Computed values

surface reaction MoO2(NH2)Cl2(ads) → MoO2Cl2(ads) + NH2(ads) on Mo/N-terminated β-Mo2N(001) | r2SCAN+rVV10//rev-vdW-DF2 (remark: this method puts whole depositions too far uphill) | reaction energy relative to isolated adsorbed species, without coadsorbate interactions: -0.71 eV